Simulation summary

At the GGA-PBE level, Na7LiO4 in P-43m (remark: doubtful: the cell and its end members may not have kept one structure) shows an energy relative to the composition-weighted average of Li2O and Na2O in their Fm-3m forms of 43.84 meV atom⁻¹.
At the GGA-PBEsol level, Na5Li3O4 in P-43m (remark: doubtful: the cell and its end members may not have kept one structure) shows an energy relative to the composition-weighted average of Li2O and Na2O in their Fm-3m forms of 114.4 meV atom⁻¹.
According to MACE-MPA-0 (machine-learned potential), Na3Li5O4 in P-43m (remark: doubtful: the cell and its end members may not have kept one structure) has an energy relative to the composition-weighted average of Li2O and Na2O in their Fm-3m forms of 121.3 meV atom⁻¹.